Calculations on CsTmO2 (space group P63/mmc) with r²SCAN (remark: 4f moments left out) yield a net magnetic moment of 0.00 μB per atom.
With r²SCAN+U, we obtain for La2MnRuO6 (space group R-3) a net magnetic moment of 0.30 μB per atom.
With r²SCAN+rVV10, we obtain for potassium hexachlorotantalate(V) (space group I-4) a net magnetic moment of 0.00 μB per atom.
Calculations on Cs6Na2Te (space group Fm-3m) with GGA-PBE yield a net magnetic moment of 0.00 μB per atom.
With r²SCAN, we obtain for Ca3AsBr3 (space group Pm-3m) a net magnetic moment of 0.00 μB per atom.
Calculations on K4MgH6 (space group R-3c) with r²SCAN+rVV10 yield a net magnetic moment of 0.00 μB per atom.
Calculations on TlBaLuF6 (space group P-6) with r²SCAN yield a net magnetic moment of 0.00 μB per atom.
Calculations on WMoCl6 (space group Fm-3m) with r²SCAN+rVV10 yield a net magnetic moment of 0.00 μB per atom.
Calculations on rubidium hexafluorophosphate (space group R-3) with r²SCAN0 yield a net magnetic moment of 0.00 μB per atom.
Calculations on RbGdS2 (space group R-3m) with r²SCAN yield a net magnetic moment of 0.00 μB per atom.
With r²SCAN+rVV10, we obtain for GdGaCl (space group P-3m1) a net magnetic moment of 0.00 μB per atom.
Calculations on TcRhGeAs (space group P2_1/m) with r²SCAN yield a net magnetic moment of 0.00 μB per atom.
Calculations on CaHgSn (space group R3m) with r²SCAN+rVV10 yield a net magnetic moment of 0.00 μB per atom.
Calculations on AuScO2 (space group P6_3/mmc) with r²SCAN yield a net magnetic moment of 0.00 μB per atom.
Calculations on Cs2Au2SnS4 (space group Fddd) with HSEsol yield a net magnetic moment of 0.00 μB per atom.
With r²SCAN, we obtain for TiHgB (space group P-3m1) a net magnetic moment of 0.00 μB per atom.
With r²SCAN, we obtain for BaSrF4 (space group I4_1/amd) a net magnetic moment of 0.00 μB per atom.
With r²SCAN, we obtain for ScRh2Be (space group P4/mmm) a net magnetic moment of 0.00 μB per atom.
Calculations on zirconium silicon sulfide (space group P4/nmm) with r²SCAN+rVV10 yield a net magnetic moment of 0.00 μB per atom.
Calculations on carbon dioxide-V with GGA-PBE yield a net magnetic moment of 0.00 μB per atom.
With HSE06, we obtain for lithium borohydride (space group Fdd2) a net magnetic moment of 0.00 μB per atom.
With r²SCAN, we obtain for FePd2Te2 (space group Ibam) a net magnetic moment of 0.58 μB per atom.
Calculations on sodium lanthanum oxide (space group P3m1) with r²SCAN yield a net magnetic moment of 0.00 μB per atom.
With r²SCAN, we obtain for Ba2FeOsO6 (space group P6_3mc) a net magnetic moment of 0.20 μB per atom.